Calculations on 1T-hafnium(IV) selenide with optB88-vdW yield a volume of 25 Å³/atom.